First-principles data

compound & space group & system & functional & remark & result \\
\hline
BaTaF7 & P2_1/c, No. 14 & - & DFT-r2SCAN & - & distance to the next valence band 0.00 eV \\
CsRbSiTe3 & C2/m & - & r2SCAN+rVV10 & - & electron mass (along b) 0.67 m_e; electron mass (at 18° from [101]) 0.69 m_e; electron mass (at 3° from [10−1]) 2.5 m_e \\
Ba2CuAgSb2 & P-6m2, No. 187 & - & r2SCAN+rVV10 & - & electron mass (in the ab plane) 0.35 m_e; electron mass (along c) 1.4 m_e \\
YTa2CrC4 & Cmcm, No. 63 & - & DFT-r2SCAN & metallic, and in good metals electrons carry most of the heat & bulk over shear modulus 1.89; longitudinal sound speed 6.52 km/s; transverse sound speed 3.63 km/s; mean sound speed 4.04 km/s; Debye temperature 524 K; minimum lattice thermal conductivity 1.5 W/(m K) \\
HfNiSb & F-43m & - & DFT-r2SCAN & - & states at the Fermi level 0.49 per eV per atom \\
LaMg2Pd & Cmcm & - & DFT-r2SCAN & - & mean Bader charge (La) 1.16 e; mean Bader charge (Mg) 0.93 e; mean Bader charge (Pd) -3.03 e \\
CeCo2P2 & I4/mmm & - & DFT-r2SCAN & - & elastic constant (C11) 293 GPa; elastic constant (C12) 63.0 GPa; elastic constant (C13) 83.4 GPa; elastic constant (C33) 205 GPa; elastic constant (C44) 131 GPa; elastic constant (C66) 109 GPa \\
Ni8PtP2 & Cm, No. 8 & - & DFT-r2SCAN & - & calculated band gap with spin-orbit coupling 0.00 eV \\
V5Mo4Au & P4/mmm, No. 123 & - & DFT-r2SCAN & - & states at the Fermi level per eV per atom of its element (V 3d) 0.72; states at the Fermi level per eV per atom of its element (Mo 4d) 0.38; states at the Fermi level per eV per atom of its element (Au 5d) 0.14 \\
Y2Sc4Sn3O2 & I4/mmm, No. 139 & - & DFT-r2SCAN & - & magnetisation 0.030 T; spin polarisation at Fermi level -1 % \\
HfZr2Ga2 & P4/mbm & - & DFT-r2SCAN & - & site moments (Hf) 0.26 μB; site moments (Zr) 0.14 μB \\
AgPtTeO6 & C2/c, No. 15 & - & DFT-r2SCAN & - & mean spins with what they induce (Ag) 0.82 μB \\
Sr2CaZn & P4/mmm, No. 123 & - & DFT-r2SCAN & - & mean Bader charge (Sr) 1.08 e; mean Bader charge (Ca) -0.47 e; mean Bader charge (Zn) -1.70 e \\
Pt3Bi2Se2 & I213 & - & DFT-r2SCAN & - & colour CIELAB (L*) 76; colour CIELAB (a*) -1; colour CIELAB (b*) 3; colour CIELAB (C*) 3 \\
SiBrCl & Cc, No. 9 & - & DFT-HSE06 & - & calculated band gap 2.71 eV \\
WPd12Sn3 & P4/mmm, No. 123 & - & DFT-r2SCAN & - & formation energy -0.35 eV per atom \\
AgScCr2O7 & C2, No. 5 & - & DFT-HSE06 & - & calculated least direct gap 1.55 eV \\
LaNpN3 & Imma, No. 74 & 237Np nuclear gamma resonance (NGR) spectrum & DFT-r2SCAN & - & isomer shift against NpAl2 (Np) -54 mm/s \\
K2CO3 & P6_3/mmc, No. 194 & - & DFT-r2SCAN & - & distance to the next valence band 0.00 eV \\
Co2NiCu & R3m & - & DFT-r2SCAN & - & formation energy 0.05 eV per atom \\
Ba3Pd2Cu & Pnma, No. 62 & - & DFT-r2SCAN & - & nearest neighbours (Pd–Cu) 2.62 Å; nearest neighbours (Ba–Pd) 3.20 Å; nearest neighbours (Ba–Cu) 3.25 Å \\
Y2Mn2Si2C & C2/m, No. 12 & - & DFT-r2SCAN & - & bulk modulus 100 GPa \\
C13H20N2O5 & C2/c & - & r2SCAN+rVV10 & - & field gradient Vzz (N) -9.32 ×10²¹ V/m²; field gradient's asymmetry (N) 0.28; quadrupole coupling size (N) 4.61 MHz; highest NQR line (N) 3.78 MHz \\
La4NiPt3 & Pmm2 & - & DFT-r2SCAN & - & states at Fermi level with spin-orbit coupling 0.72 per eV per atom; cohesive energy with spin-orbit coupling 5.42 eV/atom \\